DFT results

ordered Ca2AuAs0.5P0.5 (space group P2/m); EV93; calculated lowest direct bandgap 0.401 eV
Mg3NF3 (space group Pm-3m); DFT (PBEsol); arithmetic mean of the Voigt and Reuss shear moduli 87.03 GPa; VRH-averaged elastic modulus E 208.7 GPa; elastic constant C11 227.3 GPa; elastic constant C12 59.51 GPa; elastic constant C44 89.19 GPa
MgZn4Se2Te3 (space group I-4m2); hybrid DFT (HSE06); cell volume per atom 27 Å³ per atom
MnSeF (space group P3m1), +2.25% [11-20]/[1-100] shear strain; r2SCAN+rVV10; lowest zone-centre optic mode frequency (negative when imaginary) 144.2 cm⁻¹
A15 Cr3Pt, at p = 6 GPa; optB86b-vdW; lowest zone-centre optic mode frequency (negative when imaginary) 83.16 cm⁻¹
Li2CdSnBr6 (space group R3), -0.75% (10-10) biaxial strain; DFT (r2SCAN); cell volume per atom 27 Å³ per atom
Sr3OS2 (space group P-3m1); hybrid DFT (HSE06); lattice parameter a 4.049 Å; c lattice constant 10.04 Å; volumetric mass density 3.997 g/cm³; average nearest-neighbor distance 2.841 Å
Li2CdSnTe3Se (space group Cm); LMBJ; calculated lowest direct bandgap 1.433 eV